| crystal | symmetry | theory | result | observed |
|---|---|---|---|---|
| skippenite (Bi2TeSe2) | R-3m, rhombohedral | r2SCAN+rVV10 and r2SCAN | position of the strongest Raman peak 135 cm⁻¹; percentage of the total Raman spectral area in the strongest line 39; Raman efficiency (strongest line) 110000 ×10⁻⁹ per cm per sr; differential Raman cross section per unit volume summed over all lines 280000 ×10⁻⁹ per cm per sr; Tr(ε∞)/3 18.77 | - |
| beta-K2SO4-type Ba2SiO4 | - | r2SCAN | position of the strongest Raman peak 823 cm⁻¹; percentage of the total Raman spectral area in the strongest line 21; Raman efficiency (strongest line) 32 ×10⁻⁹ per cm per sr; differential Raman cross section per unit volume summed over all lines 150 ×10⁻⁹ per cm per sr; Tr(ε∞)/3 3.35 | - |
| Ba2LaTaO6 | C2/m | r2SCAN | position of the strongest Raman peak 65 cm⁻¹; percentage of the total Raman spectral area in the strongest line 20; Raman efficiency (strongest line) 100 ×10⁻⁹ per cm per sr; differential Raman cross section per unit volume summed over all lines 510 ×10⁻⁹ per cm per sr; Tr(ε∞)/3 4.31 | - |
| NaTiO5P | P21/c, monoclinic | r2SCAN | position of the strongest Raman peak 569 cm⁻¹; percentage of the total Raman spectral area in the strongest line 22; Raman efficiency (strongest line) 1500 ×10⁻⁹ per cm per sr; differential Raman cross section per unit volume summed over all lines 6900 ×10⁻⁹ per cm per sr; Tr(ε∞)/3 3.73 | - |
| Ga2Te2Se | Cc, monoclinic | r2SCAN+rVV10 and r2SCAN | position of the strongest Raman peak 127 cm⁻¹; percentage of the total Raman spectral area in the strongest line 47; Raman efficiency (strongest line) 6900 ×10⁻⁹ per cm per sr; differential Raman cross section per unit volume summed over all lines 15000 ×10⁻⁹ per cm per sr; Tr(ε∞)/3 8.19 | - |
| ordered Ba0.5Sr0.5WO4 | I-4m2, tetragonal | r2SCAN | position of the strongest Raman peak 335 cm⁻¹; percentage of the total Raman spectral area in the strongest line 23; Raman efficiency (strongest line) 88 ×10⁻⁹ per cm per sr; differential Raman cross section per unit volume summed over all lines 380 ×10⁻⁹ per cm per sr; Tr(ε∞)/3 2.91 | - |
| rhombohedral GaLaO3 | R-3c, rhombohedral | r2SCAN | position of the strongest Raman peak 279 cm⁻¹; percentage of the total Raman spectral area in the strongest line 47; Raman efficiency (strongest line) 69 ×10⁻⁹ per cm per sr; differential Raman cross section per unit volume summed over all lines 150 ×10⁻⁹ per cm per sr; Tr(ε∞)/3 4.65 | - |
| ZnCaBaAs2 | Cmc21, orthorhombic | r2SCAN+rVV10 and r2SCAN | position of the strongest Raman peak 65 cm⁻¹; percentage of the total Raman spectral area in the strongest line 14; Raman efficiency (strongest line) 920 ×10⁻⁹ per cm per sr; differential Raman cross section per unit volume summed over all lines 6400 ×10⁻⁹ per cm per sr; Tr(ε∞)/3 9.62 | - |
| CdBeGe2P4 | I-4, tetragonal | r2SCAN | position of the strongest Raman peak 303 cm⁻¹; percentage of the total Raman spectral area in the strongest line 33; Raman efficiency (strongest line) 4700 ×10⁻⁹ per cm per sr; differential Raman cross section per unit volume summed over all lines 14000 ×10⁻⁹ per cm per sr; Tr(ε∞)/3 10.39 | - |
| C15 ZrCo2 | Fd-3m | r2SCAN | position of the strongest Raman peak 168 cm⁻¹ | - |
| NbRhO4 | I41md, tetragonal | r2SCAN | position of the strongest Raman peak 802 cm⁻¹; percentage of the total Raman spectral area in the strongest line 34; Raman efficiency (strongest line) 5100 ×10⁻⁹ per cm per sr; differential Raman cross section per unit volume summed over all lines 15000 ×10⁻⁹ per cm per sr; Tr(ε∞)/3 8.63 | - |
| thortveitite-type V2Zn2O7 | - | r2SCAN | position of the strongest Raman peak 893 cm⁻¹; percentage of the total Raman spectral area in the strongest line 41; Raman efficiency (strongest line) 1600 ×10⁻⁹ per cm per sr; differential Raman cross section per unit volume summed over all lines 3900 ×10⁻⁹ per cm per sr; Tr(ε∞)/3 4.85 | - |
| LaAl3(BO3)4 | R32 | r2SCAN | position of the strongest Raman peak 1021 cm⁻¹; percentage of the total Raman spectral area in the strongest line 25; Raman efficiency (strongest line) 11 ×10⁻⁹ per cm per sr; differential Raman cross section per unit volume summed over all lines 45 ×10⁻⁹ per cm per sr; Tr(ε∞)/3 3.16 | - |
| jadeite (NaAlSi2O6) | C2/c | r2SCAN | position of the strongest Raman peak 698 cm⁻¹; percentage of the total Raman spectral area in the strongest line 25; Raman efficiency (strongest line) 16 ×10⁻⁹ per cm per sr; differential Raman cross section per unit volume summed over all lines 66 ×10⁻⁹ per cm per sr; Tr(ε∞)/3 2.73 | - |
| CaLi2SiO4 | I-42m, tetragonal | r2SCAN | position of the strongest Raman peak 816 cm⁻¹; percentage of the total Raman spectral area in the strongest line 58; Raman efficiency (strongest line) 41 ×10⁻⁹ per cm per sr; differential Raman cross section per unit volume summed over all lines 71 ×10⁻⁹ per cm per sr; Tr(ε∞)/3 2.90 | - |
| Ag2SrSiSe2S2 | C2, monoclinic | r2SCAN | position of the strongest Raman peak 302 cm⁻¹; percentage of the total Raman spectral area in the strongest line 34; Raman efficiency (strongest line) 1200 ×10⁻⁹ per cm per sr; differential Raman cross section per unit volume summed over all lines 3700 ×10⁻⁹ per cm per sr; Tr(ε∞)/3 6.16 | - |
| Ba4Hf3S10 | I4/mmm | r2SCAN+rVV10 and r2SCAN | position of the strongest Raman peak 344 cm⁻¹; percentage of the total Raman spectral area in the strongest line 49; Raman efficiency (strongest line) 590 ×10⁻⁹ per cm per sr; differential Raman cross section per unit volume summed over all lines 1200 ×10⁻⁹ per cm per sr; Tr(ε∞)/3 6.98 | - |
| Ba2MgGe2O7 | P-421m | r2SCAN | position of the strongest Raman peak 765 cm⁻¹; percentage of the total Raman spectral area in the strongest line 32; Raman efficiency (strongest line) 69 ×10⁻⁹ per cm per sr; differential Raman cross section per unit volume summed over all lines 220 ×10⁻⁹ per cm per sr; Tr(ε∞)/3 2.99 | - |
| Cd2HgS3 | Cmc21, orthorhombic | r2SCAN+rVV10 and r2SCAN | position of the strongest Raman peak 209 cm⁻¹; percentage of the total Raman spectral area in the strongest line 25; Raman efficiency (strongest line) 200 ×10⁻⁹ per cm per sr; differential Raman cross section per unit volume summed over all lines 790 ×10⁻⁹ per cm per sr; Tr(ε∞)/3 6.33 | - |
| ilmenite-type VCuO3 | R-3, rhombohedral | r2SCAN | position of the strongest Raman peak 680 cm⁻¹; percentage of the total Raman spectral area in the strongest line 57; Raman efficiency (strongest line) 180000 ×10⁻⁹ per cm per sr; differential Raman cross section per unit volume summed over all lines 320000 ×10⁻⁹ per cm per sr; Tr(ε∞)/3 17.60 | - |
| TeOF2 | P21, monoclinic | r2SCAN+rVV10 and r2SCAN | position of the strongest Raman peak 507 cm⁻¹; percentage of the total Raman spectral area in the strongest line 16; Raman efficiency (strongest line) 200 ×10⁻⁹ per cm per sr; differential Raman cross section per unit volume summed over all lines 1300 ×10⁻⁹ per cm per sr; Tr(ε∞)/3 3.24 | - |
| Y2VO8As | I-4m2, tetragonal | r2SCAN | position of the strongest Raman peak 912 cm⁻¹; percentage of the total Raman spectral area in the strongest line 28; Raman efficiency (strongest line) 200 ×10⁻⁹ per cm per sr; differential Raman cross section per unit volume summed over all lines 710 ×10⁻⁹ per cm per sr; Tr(ε∞)/3 3.65 | - |
| PdP2S6 | C2, monoclinic | r2SCAN+rVV10 and r2SCAN | position of the strongest Raman peak 285 cm⁻¹; percentage of the total Raman spectral area in the strongest line 27; Raman efficiency (strongest line) 40000 ×10⁻⁹ per cm per sr; differential Raman cross section per unit volume summed over all lines 150000 ×10⁻⁹ per cm per sr; Tr(ε∞)/3 10.94 | - |
| Sb6O5F8 | P1, triclinic | r2SCAN+rVV10 and r2SCAN | position of the strongest Raman peak 348 cm⁻¹; percentage of the total Raman spectral area in the strongest line 9; Raman efficiency (strongest line) 69 ×10⁻⁹ per cm per sr; differential Raman cross section per unit volume summed over all lines 770 ×10⁻⁹ per cm per sr; Tr(ε∞)/3 3.36 | - |
| V2O5 | Cmcm, orthorhombic | r2SCAN+rVV10 and r2SCAN | position of the strongest Raman peak 138 cm⁻¹; percentage of the total Raman spectral area in the strongest line 30; Raman efficiency (strongest line) 1400 ×10⁻⁹ per cm per sr; differential Raman cross section per unit volume summed over all lines 4500 ×10⁻⁹ per cm per sr; Tr(ε∞)/3 4.33 | V2O5 (Pmmn): electronic permittivity 4 |
| ordered Mg0.5Cd0.5Se0.5S0.5 | P3m1, trigonal | r2SCAN+rVV10 and r2SCAN | position of the strongest Raman peak 56 cm⁻¹; percentage of the total Raman spectral area in the strongest line 62; Raman efficiency (strongest line) 280 ×10⁻⁹ per cm per sr; differential Raman cross section per unit volume summed over all lines 450 ×10⁻⁹ per cm per sr; Tr(ε∞)/3 4.89 | - |
| BaZnGeSe4 | Ama2 | r2SCAN+rVV10 and r2SCAN | position of the strongest Raman peak 209 cm⁻¹; percentage of the total Raman spectral area in the strongest line 25; Raman efficiency (strongest line) 1900 ×10⁻⁹ per cm per sr; differential Raman cross section per unit volume summed over all lines 7700 ×10⁻⁹ per cm per sr; Tr(ε∞)/3 5.66 | - |
| Li4Zn(NH2)6 | C2221 | r2SCAN | position of the strongest Raman peak 3430 cm⁻¹; percentage of the total Raman spectral area in the strongest line 19; Raman efficiency (strongest line) 120 ×10⁻⁹ per cm per sr; differential Raman cross section per unit volume summed over all lines 630 ×10⁻⁹ per cm per sr; Tr(ε∞)/3 2.70 | - |
| NiFeTi2Sb2 | R3m, rhombohedral | r2SCAN | position of the strongest Raman peak 266 cm⁻¹; percentage of the total Raman spectral area in the strongest line 21; Raman efficiency (strongest line) 3700 ×10⁻⁹ per cm per sr; differential Raman cross section per unit volume summed over all lines 17000 ×10⁻⁹ per cm per sr; Tr(ε∞)/3 20.36 | - |
| Zn4B6O13 | I-43m, cubic | r2SCAN | position of the strongest Raman peak 422 cm⁻¹; percentage of the total Raman spectral area in the strongest line 27; Raman efficiency (strongest line) 6.0 ×10⁻⁹ per cm per sr; differential Raman cross section per unit volume summed over all lines 22 ×10⁻⁹ per cm per sr; Tr(ε∞)/3 3.11 | - |
| D03 Fe3Ge | - | r2SCAN | position of the strongest Raman peak 207 cm⁻¹ | - |
| TaScCa2O6 | P21/c, monoclinic | r2SCAN | position of the strongest Raman peak 454 cm⁻¹; percentage of the total Raman spectral area in the strongest line 16; Raman efficiency (strongest line) 49 ×10⁻⁹ per cm per sr; differential Raman cross section per unit volume summed over all lines 310 ×10⁻⁹ per cm per sr; Tr(ε∞)/3 4.30 | - |